Calculated properties

[PET-MAD-S 1.6 (machine-learned potential)] In4P3Sb (Amm2), -0.75% biaxial strain in the (100) plane: E(ε) − E(0) = 1.068 meV atom⁻¹, avg. in-plane stress (+ = tension) = -0.812 GPa
[PBEsol] CdP2 (Pna21, #33), biaxial ε_∥ = -1.2%, (001) plane: E(ε) − E(0) = 2.132 meV atom⁻¹, avg. in-plane stress (+ = tension) = -1.258 GPa
[PBEsol] MgGeN2 (R-3m, #166), biaxial ε_∥ = -1.5%, (10-10) plane: E(ε) − E(0) = 6.373 meV atom⁻¹, avg. in-plane stress (+ = tension) = -7.290 GPa
[r²SCAN] Li2GeSe2Te (Imm2, #44), biaxial ε_∥ = -1.5%, (001) plane: E(ε) − E(0) = 1.716 meV atom⁻¹, avg. in-plane stress (+ = tension) = -0.719 GPa
[PBEsol] YScAu2Ge2 (P3m1, #156), biaxial ε_∥ = -0.8%, (0001) plane: E(ε) − E(0) = 2.038 meV atom⁻¹, avg. in-plane stress (+ = tension) = -2.107 GPa
[r²SCAN] rock-salt CdS, biaxial ε_∥ = +1%, (110) plane: E(ε) − E(0) = 1.756 meV atom⁻¹, avg. in-plane stress (+ = tension) = 1.379 GPa
[r²SCAN] Ba3Sr3P3ICl2 (Cm, #8), biaxial ε_∥ = -3.6%, (001) plane: E(ε) − E(0) = 18.09 meV atom⁻¹, avg. in-plane stress (+ = tension) = -2.396 GPa
[rVV10] Sb4O2S2TeSe (Cm), +2% uniaxial strain along [010]: E(ε) − E(0) = 2.490 meV atom⁻¹, σ (uniaxial, tension positive) = 1.611 GPa
[r²SCAN] Ba2BiNbO6 (R-3), -1% biaxial strain in the (0001) plane: E(ε) − E(0) = 2.272 meV atom⁻¹, avg. in-plane stress (+ = tension) = -2.296 GPa
[rev-vdW-DF2] Ga3AlAs2Sb2 (Pmm2, #25), biaxial ε_∥ = +0.8%, (100) plane (remark: doubtful: the cell isn't fully relaxed): E(ε) − E(0) = 0.988 meV atom⁻¹, avg. in-plane stress (+ = tension) = 0.719 GPa
[PET-MAD-S 1.6 (machine-learned potential)] LT-ZrMo2O8, -1% [001] uniaxial strain: E(ε) − E(0) = 0.522 meV atom⁻¹, σ (uniaxial, tension positive) = -0.888 GPa
[PBEsol] SrHgSi (P63/mmc, #194), +1.6% [0001] uniaxial strain: E(ε) − E(0) = 1.086 meV atom⁻¹
[PBEsol] Ba4P2O (Cmce, #64), biaxial ε_∥ = -1%, (001) plane: E(ε) − E(0) = 1.130 meV atom⁻¹, avg. in-plane stress (+ = tension) = -0.595 GPa
[BEEF-vdW] Hg3SeTe2 (I-4m2), -1.5% uniaxial strain along [100]: E(ε) − E(0) = 0.759 meV atom⁻¹, σ (uniaxial, tension positive) = -0.461 GPa
[BLYP] rhombohedral KNbO3 (R3m, #160), strained +3% in shear between [11-20] and [1-100]: E(ε) − E(0) = 2.327 meV atom⁻¹, shear stress σ_s = 1.848 GPa
[MACE-MPA-0 (machine-learned potential)] RuAl2 (Fddd), +1% biaxial strain in the (100) plane: E(ε) − E(0) = 3.162 meV atom⁻¹, avg. in-plane stress (+ = tension) = 3.583 GPa
[PBEsol] zinc-blende SiGe, +1.5% [110] uniaxial strain: E(ε) − E(0) = 2.043 meV atom⁻¹, σ (uniaxial, tension positive) = 2.104 GPa
[BEEF-vdW] Rb2ZnGeSe4 (I-42m, #121), biaxial ε_∥ = -3%, (100) plane: E(ε) − E(0) = 9.778 meV atom⁻¹, avg. in-plane stress (+ = tension) = -1.751 GPa
[PET-OMAD-S (machine-learned potential)] hcp Ru, +3% strain along the [11-20] axis, no transverse cell relaxation: E(ε) − E(0) = 20.05 meV atom⁻¹, σ (uniaxial, tension positive) = 15.57 GPa
[LDA] InGaNAs (R3m, #160), biaxial ε_∥ = -3%, (0001) plane: E(ε) − E(0) = 17.32 meV atom⁻¹, avg. in-plane stress (+ = tension) = -5.339 GPa
[MACE-MPA-0 (machine-learned potential)] KLaTi2O6 (C2/m, #12), +2% strain along the [010] axis, no transverse cell relaxation: E(ε) − E(0) = 3.397 meV atom⁻¹, σ (uniaxial, tension positive) = 3.140 GPa
[r²SCAN] Ga2O3 (Pbcn, #60), biaxial ε_∥ = +1%, (010) plane: E(ε) − E(0) = 2.464 meV atom⁻¹, avg. in-plane stress (+ = tension) = 4.131 GPa
[r²SCAN] chalcopyrite MgSiP2, +3% strain along the [100] axis, no transverse cell relaxation: E(ε) − E(0) = 7.411 meV atom⁻¹, σ (uniaxial, tension positive) = 3.801 GPa
[PBEsol+D3(BJ)] monoclinic Cu2SiS3, strained +3.6% in shear between [010] and [100]: E(ε) − E(0) = 2.581 meV atom⁻¹, shear stress σ_s = 1.361 GPa
[r²SCAN] cubic CeO2, -4.5% equibiaxial strain in (110), other strain components zero: E(ε) − E(0) = 83.25 meV atom⁻¹, avg. in-plane stress (+ = tension) = -24.66 GPa
[PET-OMat-S (machine-learned potential)] fluorite-type LaH2, biaxial ε_∥ = +2%, (110) plane: E(ε) − E(0) = 4.724 meV atom⁻¹, avg. in-plane stress (+ = tension) = 2.415 GPa
[r²SCAN+SOC] SrCaNI (P-3m1, #164), biaxial ε_∥ = -1%, (0001) plane: E(ε) − E(0) = 1.949 meV atom⁻¹, avg. in-plane stress (+ = tension) = -1.278 GPa
[vdW-DF-cx] Be2SeTe (I-42d, #122), +2.25% equibiaxial strain in (100), other strain components zero: E(ε) − E(0) = 9.096 meV atom⁻¹, avg. in-plane stress (+ = tension) = 3.159 GPa
[MACE-MPA-0 (machine-learned potential)] LiSrZnF6 (P312, #149), biaxial ε_∥ = +0.75%, (0001) plane: E(ε) − E(0) = 0.378 meV atom⁻¹, avg. in-plane stress (+ = tension) = 0.568 GPa
[PBEsol] AcRhH6 (R-3m, #166), -3% equibiaxial strain in (0001), other strain components zero: E(ε) − E(0) = 10.16 meV atom⁻¹, avg. in-plane stress (+ = tension) = -6.023 GPa
[PET-OMat-S (machine-learned potential)] Sn3Pb3S2Se4 (C2, #5), biaxial ε_∥ = -1%, (010) plane: E(ε) − E(0) = 1.433 meV atom⁻¹, avg. in-plane stress (+ = tension) = -0.815 GPa
[r²SCAN+SOC] SrSc2O4 (Ama2, #40), biaxial ε_∥ = +1%, (010) plane: E(ε) − E(0) = 1.049 meV atom⁻¹, avg. in-plane stress (+ = tension) = 0.991 GPa